When ordered Sn0.5Ge0.5S2 (P2/m) (strained +4.5% in shear between [010] and [001]) is calculated with PET-OMat-S+D3(BJ) (machine-learned potential), the total energy per atom referenced to zero strain is 6.316 meV per atom and the stress in shear is 2.119 GPa.